Compound & Symmetry & System & Functional & Remark & Result \\
\hline
ScRhH3 & Cmcm & - & DFT (r2SCAN) & - & mean atomic volume 8.7 Å³ per atom \\
CrN2 & P63/mmc & - & DFT (r2SCAN) & - & degree of cancellation of the positive thermal expansivity contribution by negative-γ phonon modes at T = 300 K (r2SCAN meta-GGA) 0.00 %; α$_V$/3 at 300 K (r2SCAN, full QHA) 3.7 ppm/K; relaxation strength for thermoelastic damping (TED) at 300 K from r2SCAN 4.05 parts per thousand \\
(021) orthorhombic HfAg$_3$ surface & No. 59 & - & DFT (r2SCAN) & - & E$_{surf}$ 1.28 J/m^2 \\
orthorhombic MgAg$_6$Cd & No. 25 & - & DFT (r2SCAN) & - & mean atomic volume 17.7 Å³ per atom \\
(20$\bar{1}$) monoclinic Rb$_2$InGe$_4$As$_7$ surface & No. 8 & - & DFT (r2SCAN) & perhaps lowered by a distortion & E$_{surf}$ 0.33 J/m^2 \\
cubic Dy$_2$Pt$_2$O$_7$ & No. 227 & - & PBE0 & 4f moments left out & total magnetic moment per atom 0.00 μ_B/atom \\
monoclinic Ag$_2$InGaO$_4$ & No. 12 & - & QSGW with the vertex & - & bandgap E$_g$ (QSGW + vertex) 2.51 eV; minimum direct band gap from QSGW with vertex corrections 2.90 eV \\
Ca2CuO2Cl & R-3m & (0001) surface & r2SCAN+rVV10 & - & ionization potential (IP) 6.05 eV \\
Fe3Al2Si4 & Cmcm & (112) surface, no spin & DFT (r2SCAN) & - & E$_{vac}$ − E$_F$ 4.53 eV \\
tetragonal Ga$_2$BiP & No. 122 & temperature: 300, grain: 20, mass of: Bi, mass: 127.6 & Boltzmann equation in the hybrid HSE06, with Bi's mass set to 127.6 & - & average fractional linewidth Γ/ω at T = 300 K from the HSE06 phonon BTE with a fictitious mass for one atomic species 0.50 %; off-diagonal share of the phonon thermal conductivity at 300 K in an HSE06 BTE calculation with the mass of one atomic species changed 0.67 %; proportion of heat-carrying phonon scattering due to 4-phonon interactions at 300 K (Peierls-Boltzmann equation, HSE06 hybrid functional, one element assigned a different mass) 15.5 %; phonon mean free path at 50% cumulative lattice thermal conductivity at 300 K (BTE, HSE06, one element's mass changed) 209.6 nm \\
orthorhombic holmium(III) telluride (Ho$_2$Te$_3$) & No. 70 & - & DFT (r2SCAN) & - & crystallographic density D$_x$ 6.83 g/cm^3; energy relative to competing phases -119 meV atom⁻¹ \\
tetragonal Cd$_5$OS$_4$ & No. 119 & - & r2SCAN+rVV10 & - & frequency of the softest optical mode at the Brillouin-zone center 36 cm^-1; frequency of the highest optical mode at the Γ point (LO–TO splitting included) 410 cm^-1; mean infrared-active phonon frequency 247 cm^-1 \\
trigonal AlSiCN & No. 156 & - & r2SCAN+rVV10 & - & shear modulus 157 GPa; Young modulus 380 GPa \\
(100) tetragonal CaMg$_6$MnO$_8$ surface & No. 123 & - & r2SCAN+U & - & E$_{surf}$ 0.82 J/m^2 \\
PbAs3 & C2/m & - & DFT (r2SCAN) & - & crystallographic density D$_x$ 6.89 g/cm^3; energy relative to competing phases 60 meV atom⁻¹; E$_{coh}$ 2.84 eV/atom; total density of states (TDOS) at E$_F$ 0.14 per eV per atom \\
CdIn4Sb4Se & R3m & - & r2SCAN+rVV10 & without scattering by electrons & lattice thermal conductivity along the a axis at 300 K from the Boltzmann transport equation with r2SCAN 6.81 W/(m·K); κ$_L$ along b at 300 K (r2SCAN, phonon BTE) 6.81 W/(m·K); lattice thermal conductivity κ$_L$ in the c direction at 300 K from the phonon BTE with the r2SCAN functional 6.10 W/(m·K); direction-averaged phonon thermal conductivity of the isotopically pure crystal at 300 K from the Boltzmann transport equation with r2SCAN 6.61 W/(m·K); LTC in the direction of easiest heat flow at 300 K from the phonon Boltzmann equation at the r2SCAN level 6.81 W/(m·K) \\